First-principles data

diamond cubic Si (space group Fd-3m), In on Si's site next to S on Si's site, charge 0, spin 1/2, about C3v symmetry, nucleus: Si with 4 Si at 2.36 to 2.37 Å, 5.87 Å from the atom with the most spin, mean of 6 alike by r2SCAN on HSE06 geometries (remark: probably depends on the cell's size; the isotropic part lacks core polarization) -> isotropic ²⁹Si hyperfine parameter A_iso -19.2 MHz, ²⁹Si anisotropic hyperfine parameter b (with A∥ = a + 2b) -0.60 MHz